Task: estimate the DFT (PBEsol) result for Rb2Cu2SSe (Amm2) (on the lattice of Cs2Cu2SSe).
Answer: calculated E_g 1.43 eV

Q: What does MACE-MPA-0 (machine-learned potential) give for Fe4GaAlSn2 (Pmmm) (remark: doubtful: it relaxed to a cell whose proportions differ from the given one's by over 8%; without LO-TO splitting)?
A: The top zone-centre optical mode is 279 1/cm.

Task: estimate the DFT (r2SCAN) result for MnFeNi4 (Pmmm).
Answer: cell volume per atom 11.3 A^3/atom

Q: What does hybrid DFT (HSE06) give for KErPo2 (P6_3/mmc)?
A: The maximum local spin moment is 3.017 Bohr magnetons.

Task: estimate the vdW-DF3-opt2 result for RbCdAs (P4/nmm) (on the lattice of KCdAs).
Answer: calculated E_g 0.21 eV

Task: estimate the TASK result for Y2In2AlN5 (R-3m) (+3% shear strain between [0001] and [11-20]).
Answer: calculated E_g 2.34 eV

Task: estimate the DFT (r2SCAN) result for ScCu4Ga (Cmmm).
Answer: density of states within about 0.2 eV of the Fermi energy 0.479 states/eV per atom, direction-averaged Drude plasma frequency 6.013 eV and ⟨ρλ⟩ (orientational average) 9.190 10⁻¹⁶ Ω m²

Q: What does DFT (PBEsol) give for Sr2IrZn (Amm2)?
A: The lowest optical phonon frequency at Γ (imaginary shown as negative) is 74.87 1/cm, the electron-phonon coupling constant λ is 0.216 and the electron mean free path (EMFP) at 300 K is 10.18 nm.

Q: What does DFT (LDA) give for HfTiSi (P4/nmm) (+0.8% uniaxial strain along [110])?
A: The cell volume per atom is 16.4 A^3/atom.

Q: What does DFT (PBEsol) give for SrC6 (R-3m)?
A: The bulk modulus K is 149 GPa.

Task: estimate the DFT (PBEsol) result for BaGeS2 (Pm).
Answer: cell volume per atom 25.4 A^3/atom

Task: estimate the vdW-DF-cx result for Ta2Ni (P4/nmm) (remark: doubtful: it includes the strain energy of another functional's geometry).
Answer: ΔH_f -0.15 eV atom⁻¹